Relaxed structures from a DFT study of the recoil ejection of AlBr from the surface of initially bare Al(110), then modified (added Br: 1.1 per nm²)

They can include metastable forms, forms that only their symmetry keeps from distorting, and reference structures, such as a clean host or a free molecule. Many lattices were held, and may come from another functional. Learned potentials proposed many of the starting structures, and made any amorphous part.

A slab (64 Al and 1 Br atoms), relaxed in r2SCAN with the first 24 atoms held:
65
Lattice="11.281 0 0 0 7.9769 0 0 0 26.3" pbc="T T F"
Al 1.41 1.994 2
Al 4.23 1.994 2
Al 7.051 1.994 2
Al 9.871 1.994 2
Al 1.41 5.983 2
Al 4.23 5.983 2
Al 7.051 5.983 2
Al 9.871 5.983 2
Al 0 0 3.41
Al 2.82 0 3.41
Al 5.641 0 3.41
Al 8.461 0 3.41
Al 0 3.988 3.41
Al 2.82 3.988 3.41
Al 5.641 3.988 3.41
Al 8.461 3.988 3.41
Al 1.41 1.994 4.82
Al 4.23 1.994 4.82
Al 7.051 1.994 4.82
Al 9.871 1.994 4.82
Al 1.41 5.983 4.82
Al 4.23 5.983 4.82
Al 7.051 5.983 4.82
Al 9.871 5.983 4.82
Al 2.817 0 6.245
Al 5.641 0 6.231
Al 8.463 0 6.245
Al 2.816 3.988 6.24
Al 5.64 3.988 6.239
Al 8.465 3.988 6.24
Al 0 0 6.259
Al 0 3.988 6.25
Al 1.406 2.003 7.736
Al 4.227 1.989 7.718
Al 7.054 1.989 7.718
Al 9.875 2.003 7.737
Al 1.406 5.973 7.736
Al 4.227 5.988 7.718
Al 7.054 5.988 7.718
Al 9.875 5.973 7.736
Al 2.832 0 9.118
Al 5.64 0 9.114
Al 8.449 0 9.118
Al 2.806 3.988 9.142
Al 5.64 3.988 9.114
Al 8.475 3.988 9.142
Al 0 -0.001 9.162
Al 0 3.989 9.171
Al 1.409 1.965 10.646
Al 4.235 1.998 10.58
Al 7.045 1.997 10.58
Al 9.872 1.965 10.646
Al 1.409 6.012 10.647
Al 4.235 5.979 10.58
Al 7.045 5.979 10.581
Al 9.872 6.012 10.647
Al 2.879 0 11.867
Al 5.64 0 11.873
Al 8.402 0 11.868
Al 0 3.988 11.916
Al 2.825 3.988 11.886
Al 5.64 3.988 11.883
Al 8.456 3.988 11.886
Al 0 0 12.035
Br 0.009 0.005 14.353
